Crystal; Symmetry; Method; Remark; Result
orthorhombic Fr3Li2F5 (francium lithium fluoride); Fmm2; r²SCAN shifted to the HSE06 gap + SOC; -; "RI (long-wavelength limit) 1.57; high-frequency dielectric constant 2.47; n(589 nm) 1.58; zero-frequency electronic birefringence Δn(0) 0.004; optical birefringence at 589 nm 0.004; Abbe number Vd 69"
Nb3Fe8Pt; P3m1; r2SCAN; -; Pt local moment 0.23 μ_B
orthorhombic Hf-Pt-Au compound HfPt2Au; Pmmn; r2SCAN; -; "absorption cross section per unit volume of a small sphere in water from 400 to 700 nm 13 μm²/μm³; absorption cross section per unit volume of a small sphere in water from 700 to 1350 nm 5.3 μm²/μm³"
triclinic C16H16BClFeO3; P-1; r²SCAN + SOC; -; "magnitude of the valence-band spin splitting 0.00 meV; spin-splitting coefficient αVB 0.00 eV Å; SOC-induced conduction-band spin splitting 0.00 meV; spin-splitting coefficient α for conduction electrons 0.00 eV Å"
tetragonal Y2Co3NiP4 (yttrium cobalt nickel phosphide); P-4m2; r2SCAN; -; electronic density of states at the Fermi level N(EF) 0.32 per eV per atom
GdPt2InSi; P4/nmm; r2SCAN; -; electronic density of states at the Fermi level N(EF) 0.56 per eV per atom
hexagonal Ca-Zr-Zn compound CaZr2Zn6; P6/mmm; r2SCAN; -; "average Bader charge of Ca 1.31 e; average Bader charge of Zr 1.35 e; average Bader charge of Zn -0.67 e"
rocksalt HoS; -; r2SCAN; metallic, and in good metals electrons carry most of the heat; "Pugh's ratio B/G 2.17; longitudinal sound velocity 4.67 km/s; transverse sound velocity 2.50 km/s; mean sound velocity vm 2.79 km/s; Debye temp. 304 K; κL,min 0.72 W/(m K)"
monoclinic Y2MnFeO6 (yttrium manganese iron oxide); P21/c; r²SCAN+U; -; "longitudinal sound velocity 7.07 km/s; transverse sound velocity 3.70 km/s; mean sound velocity vm 4.14 km/s; Debye temp. 550 K; κL,min 1.6 W/(m K)"
La3ScSe6; Pnnm; r²SCAN+rVV10 shifted to the HSE06 gap; -; "computed onset energy in excess of the band gap Eg 0.76 eV; photon energy at which the direct absorption coefficient reaches 10 μm⁻¹ 2.74 eV; direct optical absorption coefficient α at λ = 589 nm 2.0 per μm; theoretical maximum power conversion efficiency of a 0.5 μm thick solar cell from direct absorption 14.0 %"
rhombohedral Cs3Rb3BaI8 (cesium rubidium barium iodide); R-3m; r²SCAN+rVV10; -; "Cs 5p electron count per atom (filled states) 6.0; centroid of the occupied Cs 5p PDOS (E_VBM = 0) -6.86 eV; Rb 4p electron count per atom (filled states) 6.0; centroid of the occupied Rb 4p PDOS (E_VBM = 0) -9.34 eV; Ba 5p electron count per atom (filled states) 6.0; centroid of the occupied Ba 5p PDOS (E_VBM = 0) -11.61 eV"
monoclinic TaNb3Se8 (tantalum niobium selenide); Pm; HSE06; -; "maximum magnitude of the atomic-sphere moment μ(Nb) 0.63 μ_B; maximum magnitude of the atomic-sphere moment μ(Ta) 0.14 μ_B"